Simulation summary

[r2SCAN] BaSrHf2O6 (R3), +2.25% shear strain between [0001] and [11-20]: mean nearest-neighbour (NN) spacing = 2.147 Å, d_min(Sr–first shell) = 2.437 Å, longest Sr bond length in the first coordination shell = 2.643 Å